According to r²SCAN, orthorhombic Ir3O8Ru [Immm] (-3% biaxial strain in the (100) plane, other dimensions held) has a density of states within about 0.4 eV of the Fermi level of 0.423 states/eV per atom, an energy relative to the unstrained cell of 40.54 meV/atom and a mean in-plane stress, positive in tension of -21.24 GPa.